Simulation summary

We ran GGA-PBEsol on Ba2Mg4PdPt in Pm and found that its ⟨d⟩ from the Pd site to its 9 NNs is 2.969 Å.
We ran r²SCAN on CoPd2Ge4 in C2/m and found that its ⟨d⟩ from the Pd site to its 9 NNs is 2.686 Å.